Calculated properties

Calculations on Ti (Im-3m) with CHGNet 0.3.0 (machine-learned potential) (remark: doubtful: the cell is unstable against strain in DFT) yield an elastic stiffness c11 of 65.72 GPa, an elastic stiffness c12 of 73.64 GPa and an elastic stiffness c44 of 16.13 GPa.
Calculations on C1 Nb1 Si1 Ta1 (R3m) with PET-OMAD-S (machine-learned potential) yield an elastic stiffness c11 of 245.4 GPa, an elastic stiffness c12 of 139.9 GPa, an elastic stiffness c13 of 168.1 GPa, an elastic stiffness c33 of 292.7 GPa and an elastic stiffness c44 of -22.11 GPa.
With DFT (PBEsol), we obtain for Heusler TaCo2Sn (remark: doubtful: the cell is unstable against strain in DFT) an elastic stiffness c11 of 173.1 GPa, an elastic stiffness c12 of 232.0 GPa and an elastic stiffness c44 of 86.68 GPa.
With PET-OMat-S (machine-learned potential), we obtain for Al3 Ti2 (R-3m) an elastic stiffness c11 of 82.34 GPa, an elastic stiffness c12 of 158.5 GPa, an elastic stiffness c13 of 39.68 GPa, an elastic stiffness c33 of 235.9 GPa and an elastic stiffness c44 of 6.43 GPa.
Calculations on Au1 H3 Hg1 (Pm-3m) with PET-MAD-S 1.6 (machine-learned potential) yield an elastic stiffness c11 of 59.01 GPa, an elastic stiffness c12 of 84.28 GPa and an elastic stiffness c44 of -20.18 GPa.
Calculations on Ta (Fm-3m) with PET-OMat-S (machine-learned potential) (remark: doubtful: the cell is unstable against strain in DFT) yield an elastic stiffness c11 of 46.33 GPa, an elastic stiffness c12 of 212.9 GPa and an elastic stiffness c44 of 25.04 GPa.
With DFT (PBEsol), we obtain for La1 O3 Sc1 (P3m1) (remark: doubtful: the cell is unstable against strain in DFT) an elastic stiffness c11 of 201.1 GPa, an elastic stiffness c12 of 158.2 GPa, an elastic stiffness c13 of 83.53 GPa, an elastic stiffness c33 of 142.2 GPa and an elastic stiffness c44 of 66.85 GPa.
With SevenNet-0 (machine-learned potential), we obtain for Mo2 Ru1 W1 (Fm-3m) (in the NbWMo2 lattice) an elastic stiffness c11 of 222.1 GPa, an elastic stiffness c12 of 195.4 GPa and an elastic stiffness c44 of -322.1 GPa.
Calculations on LaLuO3 (P3m1) with DFT (PBE) (remark: doubtful: the cell is unstable against strain in DFT) yield an elastic stiffness c11 of 205.4 GPa, an elastic stiffness c12 of 141.2 GPa, an elastic stiffness c13 of 77.26 GPa, an elastic stiffness c33 of 141.6 GPa and an elastic stiffness c44 of 62.25 GPa.
Calculations on As4 Ge1 Mg1 Si2 (I-4) with PET-OMat-S (machine-learned potential) yield an elastic stiffness c11 of 86.15 GPa, an elastic stiffness c12 of 49.91 GPa, an elastic stiffness c13 of 39.80 GPa, an elastic stiffness c33 of 42.13 GPa and an elastic stiffness c44 of 15.04 GPa.
Calculations on AgSbO3 (R-3) (on the lattice of NaSbO3) with DFT-LDA yield an elastic stiffness c11 of 249.6 GPa, an elastic stiffness c12 of 162.1 GPa, an elastic stiffness c13 of 113.1 GPa, an elastic stiffness c33 of 107.0 GPa and an elastic stiffness c44 of -2.75 GPa.
Calculations on bcc Pb with MACE-MPA-0 (machine-learned potential) (remark: doubtful: the cell is unstable against strain in DFT) yield an elastic stiffness c11 of 31.70 GPa, an elastic stiffness c12 of 39.95 GPa and an elastic stiffness c44 of 14.45 GPa.
Calculations on Sb (Fm-3m) with PET-MAD-S 1.6 (machine-learned potential) yield an elastic stiffness c11 of 40.06 GPa, an elastic stiffness c12 of 62.15 GPa and an elastic stiffness c44 of 4.57 GPa.
Calculations on Mn1 Si1 W2 (Fm-3m) with MACE-MPA-0 (machine-learned potential) (remark: not the ground state) yield an elastic stiffness c11 of 191.2 GPa, an elastic stiffness c12 of 220.2 GPa and an elastic stiffness c44 of 38.40 GPa.
Calculations on Al1 O3 Sc1 (R3m) with PBE+D3(BJ) (remark: doubtful: the cell is unstable against strain in DFT) yield an elastic stiffness c11 of 171.8 GPa, an elastic stiffness c12 of 225.3 GPa, an elastic stiffness c13 of 100.2 GPa, an elastic stiffness c33 of 239.7 GPa and an elastic stiffness c44 of 48.02 GPa.
With GFN1-xTB (tight binding), we obtain for face-centered cubic Nb (remark: doubtful: the cell is unstable against strain in DFT) an elastic stiffness c11 of 35.41 GPa, an elastic stiffness c12 of 109.0 GPa and an elastic stiffness c44 of -25.46 GPa.
With MACE-MPA-0 (machine-learned potential), we obtain for Pd1 Pt1 Si1 (F-43m) an elastic stiffness c11 of 72.57 GPa, an elastic stiffness c12 of 154.5 GPa and an elastic stiffness c44 of -142.3 GPa.
With DFT (PBE), we obtain for AuInSeTe (P3m1) (remark: doubtful) an elastic stiffness c11 of 56.73 GPa, an elastic stiffness c12 of 58.06 GPa, an elastic stiffness c13 of 16.20 GPa, an elastic stiffness c33 of 45.01 GPa and an elastic stiffness c44 of 5.35 GPa.
With MACE-MPA-0 (machine-learned potential), we obtain for Fe5 Pd1 (P-3m1) an elastic stiffness c11 of 212.2 GPa, an elastic stiffness c12 of 101.1 GPa, an elastic stiffness c13 of 67.00 GPa, an elastic stiffness c33 of 222.1 GPa and an elastic stiffness c44 of 20.37 GPa.
Calculations on C5 Nb2 Si3 (P3m1) with MACE-MPA-0 (machine-learned potential) yield an elastic stiffness c11 of 303.1 GPa, an elastic stiffness c12 of 134.0 GPa, an elastic stiffness c13 of 122.5 GPa, an elastic stiffness c33 of 367.3 GPa and an elastic stiffness c44 of -40.80 GPa.
Calculations on B1 In1 N2 (P3m1) with PET-MAD-S 1.6 (machine-learned potential) (remark: doubtful: the cell is unstable against strain in DFT) yield an elastic stiffness c11 of 1.44 GPa, an elastic stiffness c12 of 377.6 GPa, an elastic stiffness c13 of 116.1 GPa, an elastic stiffness c33 of 570.5 GPa and an elastic stiffness c44 of 42.74 GPa.
With DFT (PBE), we obtain for Hf1 O4 Sn1 (P-4m2) (remark: doubtful: the cell is unstable against strain in DFT) an elastic stiffness c11 of 289.0 GPa, an elastic stiffness c12 of 232.9 GPa, an elastic stiffness c13 of 63.70 GPa, an elastic stiffness c33 of 221.4 GPa and an elastic stiffness c44 of -179.8 GPa.
Calculations on Ga1 In1 N4 Y2 (R3m) with DFT (PBEsol) (remark: doubtful: the cell is unstable against strain in DFT) yield an elastic stiffness c11 of 146.3 GPa, an elastic stiffness c12 of 292.0 GPa, an elastic stiffness c13 of 95.34 GPa, an elastic stiffness c33 of 335.3 GPa and an elastic stiffness c44 of 58.07 GPa.
Calculations on bcc Ni with DFT-LDA (remark: doubtful: the cell is unstable against strain in DFT) yield an elastic stiffness c11 of 196.3 GPa, an elastic stiffness c12 of 246.8 GPa and an elastic stiffness c44 of 172.9 GPa.
Calculations on O2 Ti1 (P42/nmc) with PET-OMAD-S (machine-learned potential) (remark: doubtful: the cell is unstable against strain in DFT) yield an elastic stiffness c11 of 292.4 GPa, an elastic stiffness c12 of 321.8 GPa, an elastic stiffness c13 of 66.69 GPa, an elastic stiffness c33 of 193.0 GPa and an elastic stiffness c44 of -169.5 GPa.
With PET-OMAD-S+D3(BJ) (machine-learned potential), we obtain for Ca4 I5 Sb1 (I4/mmm) (remark: doubtful: the cell is unstable against strain in DFT) an elastic stiffness c11 of 75.63 GPa, an elastic stiffness c12 of 6.70 GPa, an elastic stiffness c13 of 3.09 GPa, an elastic stiffness c33 of 36.65 GPa and an elastic stiffness c44 of -2.21 GPa.
With WC, we obtain for O4 Pb2 Ti1 (I4/mmm) an elastic stiffness c11 of 240.8 GPa, an elastic stiffness c12 of 90.40 GPa, an elastic stiffness c13 of 96.84 GPa, an elastic stiffness c33 of 210.8 GPa and an elastic stiffness c44 of -12.00 GPa.
With optB86b-vdW, we obtain for FeZn (Pm-3m) (remark: doubtful: the cell is unstable against strain in DFT) an elastic stiffness c11 of 57.67 GPa, an elastic stiffness c12 of 143.7 GPa and an elastic stiffness c44 of 105.1 GPa.
Calculations on Hg1 Pb1 S1 Te1 (P3m1) with PET-OMat-S (machine-learned potential) yield an elastic stiffness c11 of 45.62 GPa, an elastic stiffness c12 of 21.72 GPa, an elastic stiffness c13 of 13.57 GPa, an elastic stiffness c33 of 27.60 GPa and an elastic stiffness c44 of -6.67 GPa.
Calculations on Al1 O3 Y1 (R-3c) (in the LaAlO3 lattice) with DFT (PBEsol) yield an elastic stiffness c11 of -494.9 GPa, an elastic stiffness c12 of 924.1 GPa, an elastic stiffness c13 of 51.03 GPa, an elastic stiffness c33 of 291.0 GPa and an elastic stiffness c44 of 73.48 GPa.
With MACE-MPA-0 (machine-learned potential), we obtain for Ca1 O6 Pb1 Ti1 Zr1 (P4mm) an elastic stiffness c11 of 214.4 GPa, an elastic stiffness c12 of 86.90 GPa, an elastic stiffness c13 of 79.01 GPa, an elastic stiffness c33 of 65.12 GPa and an elastic stiffness c44 of -29.23 GPa.
With DFT (r2SCAN), we obtain for Cd2 Pb1 S1 Se2 (I-4m2) (remark: doubtful: the cell is unstable against strain in DFT) an elastic stiffness c11 of 62.83 GPa, an elastic stiffness c12 of 31.05 GPa, an elastic stiffness c13 of 43.95 GPa, an elastic stiffness c33 of 59.98 GPa and an elastic stiffness c44 of -89.83 GPa.